First-principles data

With DFT-PBEsol, we obtain for wurtzite Al0.67Sc0.33N co-doped with Hf on 8.33% of cation sites and C on 8.33% of anion sites (no applied stress, one SQS realization with cell contents Al28Sc16Hf4C4N44, uniformly poled (one domain)) (remark: not checked against measurements) a piezoelectric modulus e33 of 3.36 C/m², a piezoelectric modulus e31 of -0.84 C/m², a piezoelectric modulus e15 of -0.17 C/m² and a substrate-clamped piezoelectric coefficient (e31,f) of -3.70 C/m².

Calculations on polar orthorhombic (Pca21) ZrO2 with Mg on 6.25% of the cation sites and Nb on 12.5% of the cation sites (fully relaxed (zero stress), one Zr26Nb4Mg2O64 SQS realization, single ferroelectric domain, Voigt axes 1 ∥ long lattice vector and 3 ∥ P counted from fluorite) with DFT (LDA) (remark: not checked against measurements) yield a piezoelectric modulus e33 of -1.82 C/m², a piezoelectric modulus e31 of -1.58 C/m², a piezoelectric modulus e32 of -1.85 C/m², a piezoelectric modulus e15 of -0.19 C/m² and a piezoelectric modulus e24 of 0.84 C/m².

Calculations on Gd-substituted polar orthorhombic Hf0.75Zr0.25O2 with Gd on 6.25% of cation sites and 1.56% of the O sites vacant to compensate it (fully relaxed (zero stress), one Hf23Zr7Gd2O63 SQS realization, single ferroelectric domain, Voigt axes 1 ∥ long lattice vector and 3 ∥ P counted from fluorite) with r2SCAN+rVV10 (remark: not checked against measurements) yield a piezoelectric modulus e33 of -1.46 C/m², a piezoelectric modulus e31 of -1.37 C/m², a piezoelectric modulus e32 of -1.53 C/m², a piezoelectric modulus e15 of -0.19 C/m² and a piezoelectric modulus e24 of 0.63 C/m².